According to vdW-DF3-opt2, monoclinic C5H4N2Se2 (P21/m, No. 11) has a cell volume per atom of 12 Å3/atom.